Calculated properties

compound, system, method, remark, ΔE_ads of the pre-reaction complex (negative when bound) [eV], overall reaction energy ΔE (isolated reactants → isolated products) [eV], "energy of the adsorbed products relative to the separated reactants, prior to desorption [eV]", energy cost of releasing the product molecule from the surface into the gas phase [eV]
"hydroxylated α-cristobalite SiO2(101) (single silanols, 4.9 OH/nm²)", "reaction O-Ta(NMe2)3(OH)* + H2O → O-Ta(NMe2)2(OH)2* + HNMe2 (co-reactant's ligand exchange; following O-H* + Ta(NMe2)5 → O-Ta(NMe2)4* + HNMe2 and then O-Ta(NMe2)4* + H2O → O-Ta(NMe2)3(OH)* + HNMe2; the grafted Ta is bonded to one O of the surface), 1.63 nm² supercell", rev-vdW-DF2//r²SCAN+rVV10, not checked against measurements, -0.97, -0.48, -1.47, 0.99